formula & space group & case & functional & result \\
\hline
MgCd4ZnS6 & #156 & - & PET-MAD-S 1.6 (machine-learned potential) & lowest optical-branch frequency at the BZ center (negative for an imaginary mode) 26.89 1/cm \\
InBAsSb & #160 & - & PET-MAD-S 1.6 (machine-learned potential) & lowest optical-branch frequency at the BZ center (negative for an imaginary mode) 62.66 1/cm \\
GaP & #166 & - & PBE+D3(BJ) & lowest optical-branch frequency at the BZ center (negative for an imaginary mode) 67.41 1/cm \\
CdCl2 & #166 & under uniaxial strain of +1.5% in the [1-100] direction, other dimensions fixed & DFT (LDA) & lowest optical-branch frequency at the BZ center (negative for an imaginary mode) 141.5 1/cm \\
PtCoNi2 & #160 & - & EAM (force field) & lowest optical-branch frequency at the BZ center (negative for an imaginary mode) 67.65 1/cm \\
ordered MoSe1.25Te0.75 & #6 & - & PBE+D3(BJ) & lowest optical-branch frequency at the BZ center (negative for an imaginary mode) 29.13 1/cm \\
NaInSTe & #25 & - & PET-OMAD-S (machine-learned potential) & lowest optical-branch frequency at the BZ center (negative for an imaginary mode) -56.27 1/cm \\
anatase HfO2 & I41/amd & - & rev-vdW-DF2 & lowest optical-branch frequency at the BZ center (negative for an imaginary mode) 115.4 1/cm \\
Cs2PtGe2 & P-3m1 & - & DFT-PBEsol & lowest optical-branch frequency at the BZ center (negative for an imaginary mode) 12.50 1/cm \\
GeSe2 & - & 2D slab & PBE+D3 & lowest optical-branch frequency at the BZ center (negative for an imaginary mode) 96.03 1/cm \\
D019 Ti3Al & - & -2.25% biaxial (0001) strain at constant perpendicular cell length & DFT-PBEsol & lowest optical-branch frequency at the BZ center (negative for an imaginary mode) 145.4 1/cm \\
ordered Ba0.5Sr0.5O & #123 & - & DFT-PBE & lowest optical-branch frequency at the BZ center (negative for an imaginary mode) -76.14 1/cm; average high-frequency dielectric constant 4.054 \\